DFT results

Compound & Symmetry & Case & experimental value & Method & Remark & Result \\
\hline
wurtzite InAs & P63mc & (10-10) surface, 3.7 Å film & InAs (F-43m): surface energy = 0.43 J/m² (single crystal, (110) face, indentation) & PBE+D3(BJ) & doubtful: it includes the strain energy of another functional's geometry & surface energy γ 0.51 J/m2 \\
(1 1 0) MnAu4 surface & I4/m & 4.6 Å film & - & DFT (LDA) & - & total magnetic moment per atom 0.85 μB per atom \\
(11-20) MgZn3O4 surface & P3m1 & 8.1 Å film & - & DFT-PBE & - & VBM depth below vacuum 5.88 eV \\
MnNiSeTe & P3m1 & - & - & PET-OMat-S (machine-learned potential) & - & G_VRH 18.40 GPa; aggregate Young's modulus Y (VRH) 51.13 GPa; stiffness matrix element C11 101.5 GPa; stiffness matrix element C12 61.58 GPa; stiffness matrix element C13 64.53 GPa; stiffness matrix element C33 113.0 GPa \\
bcc Fe & Im-3m & (110) surface, 9.9 Å film & - & DFT-PBEsol & - & avg. NN distance r_NN 2.405 Å; slab thickness between the outermost nuclei 7.852 Å; minimum interatomic distance 2.404 Å \\
(1 0 0) InGaP2 surface & Pmn2_1 & 6.0 Å film & bulk InGaP2 (phase not stated): band gap = 1.86 eV (lattice-matched to GaAs; varies with ordering) & HSEsol & - & calculated energy gap 1.75 eV \\
TiMoS2Se2 & P3m1 & - & - & PBE+D3(BJ) & - & cell length a 3.284 Å; length of lattice vector c 24.49 Å \\
CdHgSSe & R3m & (11-20) surface, 6.5 Å film & - & PBE+D3 & - & surface energy γ 0.44 J/m2 \\